First-principles data

Calculations on HfCl<sub>4</sub> on an initially clean (10-10) surface of GaN (coverage 1.01 × 10¹⁴ cm⁻², molecular state) with RPBE-D3//r2SCAN+rVV10 (remark: not checked against measurements) yield an energy of adsorption, negative when adsorption is favorable of -3.29 eV. Calculations on Cl adsorbed on the Si-terminated (112) surface of tetragonal MoSi<sub>2</sub> with 14.5 preadsorbed O atoms per nm² (slab cell with a surface area of 1.24 nm²) with optB88-vdW//rev-vdW-DF2 (remark: the same calculation in rev-vdW-DF2 missed its lab check on clean surfaces; the surface itself rearranges; the layer rearranges into a higher form than its reference, and a lower one may exist; the layer has a lower arrangement that the search missed; may include a further rebuilding of the surface) yield an E<sub>ad</sub> (negative = bound) of -3.43 eV and a coverage-induced change in adsorption energy from the clean surface (positive if weaker) of 0.34 eV. With r2SCAN+rVV10 in VASP, we obtain for the PH<sub>3</sub> adsorption complex on clean Rh(111) (coverage 1.01 × 10¹⁴ cm⁻², molecular state) (remark: this method missed its lab check; at best metastable, as a reacted form is lower in r2SCAN+rVV10) an energy of adsorption, negative when adsorption is favorable of -1.96 eV. With rev-vdW-DF2//r2SCAN+rVV10, we obtain for SiCl4 adsorbed on α-quartz SiO2(10-10) with 7.6 vicinal silanols per nm² (coverage 0.76 × 10¹⁴ cm⁻², molecular state) (remark: the same calculation in r2SCAN+rVV10 missed its lab check) an energy of adsorption, negative when adsorption is favorable of -0.31 eV.